With r²SCAN, we obtain for Pd₂InF₈ (C2/m) a volume of 13.7 Å³/atom. Calculations on Mg2HgZn5Se8 (P3m1) with PBEsol+D3(BJ) yield a hole mass (harmonic mean over directions) of 0.327 m_e.